First-principles data

We ran r²SCAN+SOC on Zr₃Ti₂Ir₃ (P6₃/mcm, no. 193) and found that its formation enthalpy is -0.88 eV per atom.
We ran HSE06 on a neutral calcium monovacancy (V_{Ca}) in CaCu₂P₂ (I4/mmm, no. 139) (relative to the pure elements, supercell of 25 atoms) (remark: doubtful: it includes the strain energy of another functional's geometry) and found that its ΔEf is 2.19 eV.
When the (112̄0) surface of MgCdZnSe₃ (P3m1, no. 156) (film thickness 4.2 Å) is calculated with PBEsol, the surface energy σ is 0.33 J/m2.
When a sheet of Mn2Ga2Se5 (P-3m1) (1 layer) is calculated with rVV10 (remark: not the ground state), the total magnetic moment per atom is 1.05 Bohr magnetons per atom.
When ordered Li₂ZnSi₀.₅Ge₀.₅S₄ (C2, no. 5) is calculated with SevenNet-l3i5 (machine-learned potential), the formation enthalpy is -0.96 eV per atom.
When the (112̄0) surface of HfZr₂MoC₄ (R3m, no. 160) (film thickness 4.8 Å) is calculated with r²SCAN+SOC (remark: doubtful), the density of states N(E) averaged over approximately EF ± 0.2 eV is 0.453 states/eV per atom.
We ran PBEsol on a (110) film of Mg4Ag5Zn (about 9 Å thick) (remark: doubtful) and found that its density of states N(E) averaged over approximately EF ± 0.2 eV is 0.373 states/eV per atom.
When ScTiNi₄Al₂ (P4/mmm, no. 123) is calculated with r2SCAN, the unit cell dimension a is 4.184 Å and the lattice parameter c is 5.954 Å.
When Zr3VIn2C2 (P3m1) is calculated with PBEsol, the bulk modulus B is 133 GPa.
When neutral zinc on the silver site (Zn_{Ag}) (site 4 of 4) in Ag₉Zn₂Ga (P4/mmm, no. 123) (relative to the pure elements, supercell of 24 atoms) is calculated with r²SCAN+D4, the ΔEf is -0.05 eV.
When LaRuGeSi2 (I4mm) is calculated with r2SCAN, the unit cell dimension a is 4.293 Å and the lattice parameter c is 10.15 Å.
We ran PET-MAD-S 1.6 (machine-learned potential) on Ca₄PoTe₃ (Pm3̄m, no. 221) and found that its aggregate shear-wave velocity VS is 2.350 km s⁻¹ and its elastic Debye temperature θD is 241.4 K.
When tungsten substituting for tantalum (W_{Ta}) in ordered Ta₀.₅Nb₀.₅MoC (P3m1, no. 156) (1 in every 4 substituted) is calculated with LDA, the density of states N(E) averaged over approximately EF ± 0.4 eV is 0.400 states/eV per atom.
We ran r2SCAN on Au₆Cu₇ (R3̄m, no. 166) and found that its formation enthalpy is 0.00 eV per atom.
When Sc₅As₂Se₂ (Cmce, no. 64) is calculated with r2SCAN, the density of states N(E) averaged over approximately EF ± 0.4 eV is 0.753 states/eV per atom.
We ran HSE06 on a neutral Sc interstitial in BaSc2Se4O12 (P-1) (38-atom cell, from the pure elements) and found that its ΔEf is -2.48 eV.